GGA-PBEsol gives NaBaHfNbO6 in F-43m a lowest Γ-point phonon frequency excluding acoustic modes (imaginary reported as negative) of -45.74 cm⁻¹, a mean clamped-ion dielectric constant of 5.106, a n_avg (long-wavelength limit, mean over directions) of 2.260 and an optical anisotropy Δn (n_e − n_o) of 0.000.
GGA-PBEsol gives IrCu2Ni in I4/mmm a magnetic moment of 0.19 μB/atom.
HSE06 hybrid DFT gives Cd5MgS5Te in P3m1 a formation energy per atom of -0.82 eV atom⁻¹.
PET-OMat-S (machine-learned potential) predicts that tetragonal Co2 Ge2 W1 in I4/mmm, tetragonal has a mean atomic volume of 13.6 A^3/atom.
r2SCAN meta-GGA predicts that monoclinic Al6 Cu1 Ru2 in C2/m, monoclinic (10 GPa) has a density of states within about 0.2 eV of the Fermi energy of 0.178 states/eV per atom.
PET-OMAD-S+D3(BJ) (machine-learned potential) predicts that monoclinic As7 Bi1 S12 in Pm, monoclinic (biaxial ε_∥ = -1.6%, (010) plane) (remark: doubtful: it relaxed to a cell whose proportions differ from the given one's by over 8%) has an elastic strain energy of 1.965 meV/atom and an average in-plane normal stress (+ tensile, − compressive) of -1.048 GPa.
DFT-LDA gives rhombohedral H6 Pd1 Sr1 in R-3m, rhombohedral a mean atomic volume of 9.4 A^3/atom.
rSCAN predicts that cubic Co (cobalt) in Fm-3m, cubic has a calculated band-gap energy of 0.00 eV. In experiments on Co (Fm-3m), the band gap is 0 eV (A1, metallic, no gap).